crystal; case; method; remark; O 1s core-level binding energy shift relative to the O average in the defect-free film [eV]
amorphous InGaZnO4 (cooled at 270 K/ps); "O atom (neighbours Ga at 1.83 Å (which has 5 O), Zn at 1.90 Å (4 O), Zn at 1.94 Å (4 O); 3.6 Å from the defect) at an O vacancy holding one H (charge +1; as H on metal; the missing O was bonded to 2 In and 2 Ga; nearest metals Ga at 1.9 Å, In at 2.2 Å, Ga at 2.6 Å, In at 2.8 Å and In at 3.5 Å)"; HSE06 ΔSCF on r2SCAN geometries; "not checked against measurements; a learned potential made the glass; without the cell's charged background, about 0.2 eV higher per unit of positive charge"; -0.79